Calculated properties

Compound	Symmetry	Functional	Remark	Enthalpy of formation [eV/atom]
cobalt tin silicide (CoSn2Si2)	C2/m	r2SCAN+rVV10	doubtful: it includes the strain energy of another functional's geometry	0.16
In3BP3As	P3m1	HSE	doubtful: it includes the strain energy of another functional's geometry	0.02
Ca4RhSn3	Pmm2	SevenNet-l3i5 (machine-learned potential)	-	-0.59
Ag2Sb2MnSe6	C2/m	HSE	-	-0.32